Calculations on vacant O site near the boundary between non-crystalline HfO$_2$ and non-crystalline InGaZn$_4$O$_7$ (5.4 Å into the amorphous HfO2 from interface 1) with HSE06 hybrid DFT (remark: one site in one model; shallow levels aren't counted; the defect moves or rebonds away from this site; a lower structure may be missing) yield a charge state stable throughout the band gap of amorphous InGaZn$_4$O$_7$ of 2 e.